Simulation summary

When the (001) facet of orthorhombic barium germanate (BaGeO3) (space group #19) is calculated with r2SCAN+rVV10, the depth of the conduction band minimum below the vacuum level in semilocal DFT is 1.48 eV and the E_vac − E_VBM (semilocal DFT) is 5.83 eV.
When monoclinic PrAsO3 (11-1) (space group #11) is calculated with r2SCAN+rVV10 (remark: 4f levels left out), the depth of the conduction band minimum below the vacuum level in semilocal DFT is 2.63 eV and the E_vac − E_VBM (semilocal DFT) is 5.78 eV.
We ran r2SCAN+U+rVV10 on the (121) facet of orthorhombic scandium chromite (ScCrO3) (space group #62) and found that its depth of the conduction band minimum below the vacuum level in semilocal DFT is 3.30 eV and its E_vac − E_VBM (semilocal DFT) is 6.19 eV.
When chalcopyrite silver indium sulfide (101) (space group #122) is calculated with r2SCAN+rVV10, the depth of the conduction band minimum below the vacuum level in semilocal DFT is 5.01 eV and the E_vac − E_VBM (semilocal DFT) is 5.88 eV.
We ran r2SCAN+rVV10 on tetragonal InKSe2 (110) (space group #140) (remark: about 2.3 eV more on a face of like energy) and found that its depth of the conduction band minimum below the vacuum level in semilocal DFT is 1.52 eV and its E_vac − E_VBM (semilocal DFT) is 3.76 eV.
We ran r2SCAN+rVV10 on the (21-34) surface of Sc3GaO6 (space group R-3) and found that its depth of the conduction band minimum below the vacuum level in semilocal DFT is 1.42 eV and its E_vac − E_VBM (semilocal DFT) is 6.39 eV.
When monoclinic Al2Ca3P4 (10-1) (space group #15) is calculated with r2SCAN+rVV10, the depth of the conduction band minimum below the vacuum level in semilocal DFT is 2.63 eV and the E_vac − E_VBM (semilocal DFT) is 4.12 eV.
We ran r2SCAN+rVV10 on trigonal Bi2Ge2Te5 (0001) (space group #164) (remark: the crystal distorts in a learned potential) and found that its depth of the conduction band minimum below the vacuum level in semilocal DFT is 4.17 eV and its E_vac − E_VBM (semilocal DFT) is 4.53 eV.